Calculated properties

SrPd2InSi [P4/nmm], neutral Pd interstitial, 30-atom cell, from the pure elements | PET-OMat-S (machine-learned potential) | formation energy: 0.7 eV
intermetallic Ir2PtNiAl4 [#99] | OFR2 | density of states within about 0.4 eV of the Fermi level: 0.292 states/eV per atom
indium selenide In2Se5 [#87], (100) surface, 10.9 Å thick layer | MS0 | electron affinity: 4.5 eV
CuInSTe [#9], (010) surface, 4.1 Å thick layer | HSE06 hybrid DFT | calculated band gap: 2.2 eV
Ti3Al3Si2C4 [P-3m1], neutral Al-on-Ti antisite (6-fold site), 48-atom cell, from the pure elements | HSE06 hybrid DFT (remark: doubtful: it includes the strain energy of another functional's geometry) | formation energy: 2.4 eV
intermetallic Nb4RhPt3 [#123], substitutional zirconium impurity at the niobium site (next to 4 Nb and 8 Pt), substitution level 1/16 | r2SCAN meta-GGA | lattice constant a: 2.817 Å | lattice constant c: 16.26 Å | mean distance from the doped site to its 12 nearest neighbours: 2.863 Å | change in volume per atom: 0.569 %
Mo2VSe5Te [#8], isolated sheet, 2-layer slab | r2SCAN meta-GGA | density of states within about 0.2 eV of the Fermi level: 0.120 states/eV per atom | spin polarisation near the Fermi level: -24.62 % | largest spin moment on one atom: 0.911 μB
silicon dioxide (SiO2) [#72], substitutional selenium impurity at the oxygen site (site 1 of 2), substitution level 1/36 | HSE06 hybrid DFT | lattice constant a: 5.175 Å | lattice constant b: 10.93 Å | lattice constant c: 8.911 Å | mean distance from the doped site to its 2 nearest neighbours: 2.212 Å | change in volume per atom: 2.916 %
intermetallic MgScGa [#194], neutral gallium-on-scandium antisite defect, 36-atom supercell | BEEF-vdW | density of states within about 0.4 eV of the Fermi level: 0.414 states/eV per atom
Sc2Se3 [P21/m] | HSE06 hybrid DFT | calculated band gap: 1.9 eV [experimental value: Sc2Se3 (Fddd): band gap 2.13 eV]
ordered Ta0.5Nb0.5C [#141], (001) surface, 6.7 Å thick layer | r2SCAN meta-GGA | density of states within about 0.2 eV of the Fermi level: 0.341 states/eV per atom
MgHg2STe2 [Cm] | r2SCAN meta-GGA | lattice constant a: 14.75 Å | lattice constant b: 4.489 Å | lattice constant c: 6.245 Å